DFT results

| Crystal | Space group | Case | Method | Remark | Result |
|---|---|---|---|---|---|
| Cd3HgSe4 | Amm2 | - | r²SCAN | - | formation energy -0.6 eV/atom |
| Ag1 Au2 Sr1 Zn2 | #164 | - | r²SCAN+D3(BJ)-ATM | doubtful | density of states within about 0.4 eV of the Fermi level 0.386 states/eV per atom |
| FeCo3Pd3 | Imm2 | (010) surface, 7.1 Å film | r²SCAN | - | net magnetic moment 1.5 μB/atom |
| Al1 Fe3 Sc2 | #194 | Ta dopant on a Sc site, site fraction 1/12 | GGA-PBEsol | - | substitution energy 0.1 eV |